Calculated properties

MnCoPtNi (space group Pmmm), biaxially strained by -1.5% in the (001) plane by LDA => electronic density of states near the Fermi level (within about 0.2 eV) 1.177 states/eV per atom, average band velocity magnitude at EF 2.632 10⁵ m/s, near-EF spin polarization 39.03 %, highest spin moment of any atom 2.582 μ_B
WPN3 (space group Amm2), biaxially strained by -1% in the (010) plane by PBEsol (remark: doubtful) => electronic density of states near the Fermi level (within about 0.2 eV) 0.118 states/eV per atom
ordered Si0.5Ge0.5 (space group Iba2), +3.6% biaxial (001) strain at constant perpendicular cell length by PBEsol => electronic density of states near the Fermi level (within about 0.2 eV) 0.139 states/eV per atom, E_strained − E_unstrained 26.85 meV per atom, average in-plane stress (σxx + σyy)/2 (tensile > 0) 5.811 GPa
PdSn4 (space group Ccce), using the AuSn4 cell parameters by vdW-DF-C09 => electronic density of states near the Fermi level (within about 0.2 eV) 0.435 states/eV per atom